Crystal & Symmetry & Case & Theory & Remark & Energy of formation [eV] \\
\hline
Mg-Lu-Sc compound Mg₆LuSc & No. 187 & neutral missing magnesium atom (site 1 of 2), 24-atom cell, from the pure elements & DFT (PBEsol) & - & 1.49 \\
cadmium zinc oxide CdZn₅O₆ & No. 156 & neutral missing oxygen atom (site 6 of 6), 36-atom cell, from the pure elements & optB88-vdW & doubtful: it includes the strain energy of another functional's geometry & 4.87 \\
ordered K₀.₂Na₀.₈Cl & No. 71 & neutral missing chlorine atom (site 3 of 3), 30-atom cell, from the pure elements & DFT (PBEsol) & - & 4.31 \\
ordered GaSb₀.₂₅As₀.₇₅ & No. 215 & neutral antisite gallium on the arsenic sublattice, 32-atom cell, from the pure elements & DFT (PBE) & - & 1.61 \\
ordered Al₀.₅In₀.₅GaO₃ & No. 146 & neutral oxygen self-interstitial, 40-atom cell, from the pure elements & DFT (PBEsol) & - & 2.28 \\
ordered HgS₀.₅Se₀.₅ & No. 115 & neutral missing sulfur atom, 32-atom cell, from the pure elements & DFT (PBEsol) & - & 1.34 \\
Mo₃S₄Se₂ & - & neutral antisite sulfur on the selenium sublattice (site 2 of 2) in a sheet, 27-atom cell, from the pure elements & RPBE & doubtful: it includes the strain energy of another functional's geometry & -0.35 \\
nevskite (BiSe) & P-3m1 & neutral Bi-on-Se antisite (site 3 of 3), 36-atom cell, Bi-rich & DFT-LDA & doubtful: it includes the strain energy of another functional's geometry & 0.08 \\